Computed values

Mg2Co3Ga (P63/mmc) by r²SCAN => resistivity × MFP, worst axis 31.0 ×10⁻¹⁶ Ω m², transport spin polarisation 48 %